DFT results

La₄Al₃In (C2/m, no. 12); r²SCAN; density 5.681 g/cm³; mean distance to the nearest neighbour 3.036 Å; lattice constant a 7.895 Å; lattice constant b 9.482 Å; lattice constant c 5.868 Å; β of the conventional cell 90.41 °
ZnMgSe₂ (Pmc2₁, no. 26); HSE; density 4.161 g/cm³; mean distance to the nearest neighbour 2.495 Å; lattice constant a 4.114 Å; lattice constant b 7.152 Å; lattice constant c 6.717 Å; mean distance from the Zn site to its 3 nearest neighbours 2.477 Å
Cs3SO4Br (P-43m); HSE; density 3.401 g/cm³; mean distance to the nearest neighbour 2.279 Å; lattice constant a 6.547 Å; mean distance from the Br site to its 6 nearest neighbours 3.273 Å
Pt₄Si₅ (I4/mmm, no. 139); GGA-PBEsol; density 11.79 g/cm³; mean distance to the nearest neighbour 2.530 Å; lattice constant a 7.963 Å; lattice constant c 4.088 Å; mean distance from the Si site to its 12 nearest neighbours 2.706 Å
Be3HgZn3Se7 (R3m); HSE; density 5.459 g/cm³; mean distance to the nearest neighbour 2.327 Å; lattice constant a 3.895 Å; lattice constant c 67.83 Å; mean distance from the Se site to its first shell of neighbours 2.381 Å
Mo₄Zr (I4/m, no. 87); r²SCAN; density 9.437 g/cm³; mean distance to the nearest neighbour 2.754 Å; lattice constant a 7.229 Å; lattice constant c 3.199 Å; mean distance from the Mo site to its 14 nearest neighbours 2.971 Å
BaAu₂O₂ (I4₁/amd, no. 141); r²SCAN; density 9.773 g/cm³; lattice constant a 6.003 Å
IrGa (P2₁/c, no. 14); r²SCAN; density 15.30 g/cm³; mean distance to the nearest neighbour 2.537 Å; lattice constant a 4.822 Å; lattice constant b 4.830 Å; lattice constant c 5.533 Å; β of the conventional cell 118.1 °
GeSnTe₂ (P4/mmm, no. 123); r²SCAN; density 6.276 g/cm³; mean distance to the nearest neighbour 3.089 Å; lattice constant a 4.373 Å; lattice constant c 6.179 Å; mean distance from the Ge site to its 6 nearest neighbours 3.091 Å
MgCdTe2 (R3m); r²SCAN; density 4.720 g/cm³; mean distance to the nearest neighbour 2.808 Å; lattice constant a 4.607 Å; lattice constant c 22.50 Å; mean distance from the Mg site to its 4 nearest neighbours 2.800 Å
Ni₂AuAgSb₄ (P2/m, no. 10); r²SCAN; density 9.227 g/cm³; mean distance to the nearest neighbour 2.657 Å; lattice constant a 5.479 Å; lattice constant b 4.158 Å; lattice constant c 7.182 Å; β of the conventional cell 90.01 °
CaAgSb (P6̄m2, no. 187); r²SCAN; density 5.730 g/cm³; mean distance to the nearest neighbour 2.922 Å; lattice constant a 4.687 Å; lattice constant c 12.32 Å; mean distance from the Ca site to its 12 nearest neighbours 3.398 Å